{"formula": "carbon substituted for silicon near the interface of Al₂O₃ with the (0001) face of 4H-SiC", "case": "0.6 Å into the 4H-SiC from interface 2, the C face, (000-1), of 4H-SiC against Al2O3, at a site bonded to 4 C", "xc": "HSE06", "remark": "one site in one model; includes a wider rearrangement of the stack; this method missed its lab check", "transition level above valence band of amorphous Al2O3 (+1/-1) [eV]": 4.03, "transition level below conduction band of amorphous Al2O3 (+1/-1) [eV]": 1.41}
{"formula": "Si_Al defect near the interface between amorphous Al₂O₃ and the amorphous SiO₂ beneath it", "case": "4.9 Å into the amorphous Al2O3 from interface 2, at a site bonded to 5 O", "xc": "r2SCAN", "remark": "one site in one model; a metastable level in HSE06; the glass itself may hold the carrier; includes a wider rearrangement of the stack; the same calculation in HSE06 missed its lab check", "transition level above valence band of amorphous Al2O3 (+1/0) [eV]": 4.30}
{"formula": "As_Ga in the vicinity of the Al₂O₃/GaAs(001) (As-terminated) interface", "case": "5.2 Å into the GaAs from interface 2, the lower As-terminated (001) face of GaAs against Al2O3, at a site bonded to 4 As", "xc": "HSE06", "remark": "one site in one model; this method missed its lab check", "transition level above valence band of amorphous Al2O3 (+1/0) [eV]": 4.31, "transition level below conduction band of amorphous Al2O3 (+1/0) [eV]": 1.13}
{"formula": "interstitial-type O defect near the boundary of non-crystalline Al₂O₃ on non-crystalline InGa₃Zn₂O₈", "case": "6.9 Å into the amorphous InGa3Zn2O8 from interface 2, bonded to 2 O at charge +2, bonded to 1 Ga + 2 In at charge -2", "xc": "HSE06", "remark": "one site in one model; this method missed its lab check", "transition level above valence band of amorphous Al2O3 (+1/0) [eV]": 1.15, "transition level below conduction band of amorphous Al2O3 (+1/0) [eV]": 4.29}
{"formula": "Ga_As defect near the Al₂O₃/In₀.₅Ga₀.₅As(001) interface with cation termination", "case": "7.9 Å into the In0.5Ga0.5As from interface 2, the lower cation-terminated (001) face of In0.5Ga0.5As against Al2O3, at a site bonded to 2 Ga + 2 In", "xc": "HSE06", "remark": "one site in one model; one charge is only metastable; this method missed its lab check", "transition level above valence band of amorphous Al2O3 (-1/-2) [eV]": 2.64, "transition level below conduction band of amorphous Al2O3 (-1/-2) [eV]": 2.79}
{"formula": "interstitial H near the Al₂O₃/Ge(001) interface", "case": "0.7 Å into the amorphous Al2O3 from interface 1, the upper (001) face of Ge against Al2O3, bonded to 1 O at charge +1, bonded to 1 O at charge -1", "xc": "HSE06", "remark": "one site in one model; one charge is only metastable; includes a wider rearrangement of the stack; the H stays a proton, with its electrons on the stack's own atoms; its depth differs with its charge; this method missed its lab check", "transition level above valence band of amorphous Al2O3 (0/-1) [eV]": 1.18, "transition level below conduction band of amorphous Al2O3 (0/-1) [eV]": 4.26}
{"formula": "O vacancy in the interfacial region between an amorphous Al₂O₃ film and the ZnO(11-20) substrate", "case": "3.8 Å into the ZnO from interface 1, at a site bonded to 4 Zn", "xc": "HSE06", "remark": "one site in one model; a metastable level; this method missed its lab check", "transition level above valence band of amorphous Al2O3 (+1/0) [eV]": 1.14, "transition level below conduction band of amorphous Al2O3 (+1/0) [eV]": 4.30}